{"compound": "C", "space_group": "Fd-3m", "system": "nitrogen–tin defect pair (N_{C}–Sn_{C}), ground-state structure at each charge state q", "method": "r²SCAN", "lowest principal value of the elastic dipole (positive if it expands the crystal) (charge +1, Fermi level at the valence band top) [eV]": 43.7, "middle principal value of the elastic dipole (positive if it expands the crystal) (charge +1, Fermi level at the valence band top) [eV]": 48.2, "highest principal value of the elastic dipole (positive if it expands the crystal) (charge +1, Fermi level at the valence band top) [eV]": 48.2}
{"compound": "Si(100)-(2×1), with one H on each dimer atom, after adding 5.1 HF per nm²", "system": "one impact of a neutral 25 eV Ar atom, polar angle 0°, aim 0.1 Å from highest Si, trajectory clearing an H at 1.0 Å above the top by 1.17 Å and an H at 0.5 Å above the top by 1.29 Å, T_slab = 0 K", "method": "r²SCAN", "remark": "not checked against measurements; a longer run might end differently; one trajectory, not a mean", "lasting energy change (of the relaxed slab and whatever left it, at rest, over the untouched slab and the free projectile) [eV]": 2.56}
{"compound": "clean GaAs(110) surface", "system": "C atom (bonded to 3 F and C; C-F 1.33 to 1.36 Å, C-C 1.53 Å) of intact adsorbed hexafluoroacetylacetone (enol), at a coverage of 0.74/nm²", "method": "r2SCAN ΔSCF on r2SCAN+rVV10 geometries", "remark": "its lab check passed, but had no case like this; less sure, as electrons probably drifted into a level that the hole pulls down", "core-level C 1s binding energy (from the vacuum level of the adsorbate-free surface, calibrated to one measured line) [eV]": 296.77}
{"compound": "NiSi2", "space_group": "Fm-3m", "system": "dissolved Pd, rich limits set by the pure elements or spontaneous vacancies, ignoring other compounds", "method": "PBEsol on r2SCAN geometries", "remark": "the same calculation in r2SCAN missed its lab check; may not be converged with the cell's size; this route is in doubt", "equilibrium activation energy of diffusion by Si vacancies, from its most stable site (Ni-rich) [eV]": 2.03, "equilibrium activation energy of diffusion by Si vacancies, from its most stable site (Si-rich) [eV]": 2.70}
{"compound": "second intermediate species formed as H2SO4 splits the zirconium–oxygen bond of Zr(OH)3-OZr(OH)3 (a cluster mimicking ZrO2) in aqueous solution", "system": "3 further explicit waters, etchant at 1 mol/L, its parts already together, a path on which the metal first binds the new group; at this point: with the bond whole and a new group other than water on the metal", "method": "ωB97M-V/SMD//B3LYP-D4", "Zr-O Wiberg bond order (bond to the leaving group)": 0.49, "intrinsic atomic orbital charge on the leaving O [e]": -0.82}
{"compound": "(10-14) facet of MnCl2", "system": "reaction Mn* + Cl* + iPrOH(g) → Mn(OiPr)* + HCl(g) at a top Mn atom (originally bonded to 5 Cl), 1.58 nm² slab cell", "method": "rev-vdW-DF2//r2SCAN+rVV10", "remark": "not checked against measurements", "reaction energy of the ligand's uptake [eV]": 0.49}
{"compound": "bixbyite In2O3", "space_group": "Ia-3", "system": "nitrogen–zinc defect pair (N_{O}–Zn_{In}), charge state -1, C1 symmetry", "method": "PBEsol at r2SCAN's lattice", "mean distance from N to 3 In neighbours (for the defect's N) [Å]": 2.143}
{"compound": "pristine Ru(0001)", "system": "gain peak (mostly the C-H stretch of CH3 bonded to C; the lower in wavenumber of 2 such) in the infrared difference spectrum (after less before, reacting groups only, field normal to the surface, 20 cm-1 line width) of the step Cu(acac)2 → Cu(acac)* + acac*, 1.0 nm² per periodic cell", "method": "r2SCAN+rVV10", "remark": "not checked against measurements; the product may have lower forms", "infrared intensity gained (per cell, as that of one line of the same height) [km/mol]": 1.1}
{"compound": "pristine monoclinic HfO2(-111)", "system": "etch step *OH + *OH → *O + H2O(g) (H2O forming from OH and a neighbouring OH; once the site has reacted with 2 HF), 1.31 nm² slab cell", "method": "r2SCAN+rVV10", "remark": "not checked against measurements; the initial surface may have a lower form; the reference surface relaxed to a lower form", "reaction energy (to the adsorbed products, before desorption) [eV]": 1.22}
{"compound": "Cl-terminated Ge(001)-(2×1)", "system": "reaction P(SiH3)3(g) + Cl* → P(SiH3)2* + SiH3Cl(g) (exchange with a surface group; the two bonds swap partners) at a surface Ge atom, in-plane supercell area 2.56 nm²", "method": "rev-vdW-DF2//r2SCAN+rVV10", "remark": "not checked against measurements; includes a rearrangement after desorption", "overall barrier (largest rise from any state to a later one, desorption included) [eV]": 0.67}
{"compound": "a-Ga-Zn-O (cation ratio Ga:Zn = 5:1)", "system": "O atom (bonded to 3 Ga; 2.91 Å from the defect) at an O vacancy (charge 0; the missing O was bonded to 3 Ga; nearest metals Ga at 1.5 Å, Ga at 1.6 Å, Ga at 2.8 Å, Ga at 3.1 Å and Ga at 3.7 Å)", "method": "HSE06 on r2SCAN geometries", "remark": "such values missed their lab check; a learned potential made the glass", "quadrupole coupling C_Q of ¹⁷O [MHz]": 6.42}
{"compound": "V_Si near the nitrided SiO2/4H-SiC interface on the polar faces", "system": "5.8 Å into the 4H-SiC from interface 1, the Si face, (0001), of 4H-SiC against nitrided SiO2, at a site bonded to 4 C, Fermi level at the VBM of 4H-SiC, against Si", "method": "HSE06", "remark": "one site in one model; the defect moves or rebonds away from this site; not checked against measurements", "formation energy (charge +2) [eV]": 3.39, "formation energy (charge 0) [eV]": 6.70}
{"compound": "tetragonal BaTiO3", "space_group": "P4mm", "system": "Au on Ba's site", "method": "r²SCAN", "remark": "the perfect host is probably unstable at 0 K; this charge state isn't settled", "distance from the Au atom to its nearest neighbour, O (charge +3) [Å]": 2.00, "displacement of the Au atom from the lattice site (charge +3) [Å]": 1.39}
{"compound": "the reaction AlH3(N(CH3)3)* → AlH2(N(CH3)3)* + H* on Al/Ni-terminated NiAl(110) precovered with 3.7 (Cp) per nm²", "system": "1.64 nm² cell", "method": "optB88-vdW//rev-vdW-DF2", "remark": "the same calculation in rev-vdW-DF2 missed its lab check on clean surfaces' barriers; the layer rearranges into a higher form than its reference, and a lower one may exist; the clean surface's cell may differ in width", "energy of the transition state less that on the clean surface, both relative to the gas [eV]": 0.59}
{"compound": "clean amorphous Al2O3 surface", "system": "one impact of a neutral 15 eV Ar atom, incident along the surface normal, impact point 0.1 Å from the centre of the widest gap among the topmost atoms, path 0.60 Å from O at 1.6 Å below the top and 1.78 Å from Al at 1.7 Å below the top, substrate at 0 K, snapshot at maximum force on the projectile", "method": "RPBE on r2SCAN geometries", "remark": "not checked against measurements; one trajectory, not a mean; a learned potential made the glass", "potential energy (relative to the slab at rest and the projectile far away) [eV]": 6.16}
{"compound": "a-Ga-Zn-O (cation ratio Ga:Zn = 2:1)", "system": "Zn atom (bonded to 5 O; to 4 O without the defect; 2.69 Å from the defect) at an O vacancy holding one H (charge -1; as H on metal; the missing O was bonded to 3 Ga; nearest metals Ga at 1.5 Å, Ga at 2.0 Å, Zn at 2.7 Å, Ga at 2.8 Å and Zn at 3.4 Å)", "method": "LAK on r2SCAN geometries", "remark": "such values missed their lab check; a learned potential made the glass; metals trap two of the electrons", "quadrupole coupling C_Q of ⁶⁷Zn [MHz]": -10.4}